Calculated properties

Calculations on chalcopyrite cadmium tin arsenide with r2SCAN0 (remark: doubtful) yield a theoretical max. energy gap near E_F of 1.021 eV and a theoretical electronic gap between occupied and empty levels of 1.021 eV. Experimentally, CdSnAs2 (I-42d) has a band gap of 0.26 eV (chalcopyrite, 298 K).
With PBEsol, we obtain for Pt substituting for Ti in Ti2Ag (I4/mmm) (1 in 18) a substitution energy E_sub of -0.97 eV.
Calculations on neutral nitrogen at an interstitial site in intermetallic CrAl₇ (Fm-3m) (32-atom supercell) with r2SCAN (remark: doubtful) yield a total spin magnetic moment of the cell of 13.47 Bohr magnetons.
With HSE06, we obtain for Pd₃PtGe₂ (palladium platinum germanide) (C2/c) a theoretical electronic band gap of 0.00 eV.
Calculations on NbPd6Zn (P4/mmm) with SOGGA yield a V/N of 14.4 A^3/atom.
Calculations on a neutral missing titanium atom (13-fold site) in intermetallic Ti₆FeIn₂ (P-62m) (27-atom supercell) with HSE06 yield an electronic density of states near the Fermi level (within about 0.4 eV) of 0.651 states/eV per atom.
With HSE12, we obtain for Zr₃Nb₂N₅ (zirconium niobium nitride) (C2/m) a theoretical electronic band gap of 0.00 eV.
Calculations on an intermetallic MgPt₂Al(100) slab (I4/mmm) (8.2-Å-thick slab) with LDA yield a workfunction of 4.72 eV.